First-principles data

DFT (PBEsol) predicts that SnSiO4 in Cmmm (+6.75% shear strain between [001] and [010]) has a m_e* of 0.27 m_e.